At the DFT (PBEsol) level, Cu2LuLaO2S2 in P4mm shows an incompressibility of 99 GPa.

According to PET-OMAD-S (machine-learned potential), Zn2HgCd5Te8 in P3m1 has an incompressibility of 42 GPa.

According to vdW-DF2, Mg3Pd2Cu in P4/mmm has an incompressibility of 73 GPa.

According to PET-OMAD-S (machine-learned potential), ScB3N4 in P-43m has an incompressibility of 266 GPa.

According to PET-OMat-S (machine-learned potential), PdPtNb2 in P4/mmm has an incompressibility of 203 GPa.

According to DFT (r2SCAN), IrPt3Si2 in P-4m2 has an incompressibility of 245 GPa.

According to PET-MAD-S 1.6 (machine-learned potential), Tl2KRbBr4 in P2/m has an incompressibility of 16 GPa.

At the MACE-MPA-0 (machine-learned potential) level, SrScAu2Ga2 in P-3m1 shows an incompressibility of 61 GPa.